First-principles data

With DFT-PBE, we obtain for ZrPtSi in F-43m (keeping the TiPtSi lattice) a mean nearest-neighbor separation of 2.556 Å and a mean distance between the zirconium site and the 4 closest atoms of 2.556 Å.

With DFT-r2SCAN, we obtain for TaWC2 in Pmm2 (+2% (001) biaxial strain, out-of-plane dimension fixed) a mean nearest-neighbor separation of 2.246 Å, a d_min(C–first shell) of 2.218 Å and a longest center-to-vertex distance in the C coordination polyhedron of 2.296 Å.

Calculations on B2 AgZn (+2% (001) biaxial strain, out-of-plane dimension fixed) with DFT-r2SCAN yield a mean nearest-neighbor separation of 2.758 Å, a d_min(Zn–first shell) of 2.758 Å and a longest center-to-vertex distance in the Zn coordination polyhedron of 2.758 Å.

With DFT-PBEsol, we obtain for Ca2CuFeO4 in P4/mmm (+3.6% (001) biaxial strain, out-of-plane dimension fixed) a mean nearest-neighbor separation of 2.108 Å, a d_min(Ca–first shell) of 2.494 Å and a longest center-to-vertex distance in the Ca coordination polyhedron of 2.584 Å.